Simulation summary

| Crystal | Space group | Functional | Computed band gap [eV] |
|---|---|---|---|
| triclinic AuI3 | #2 | r2SCAN+rVV10 | 0.35 |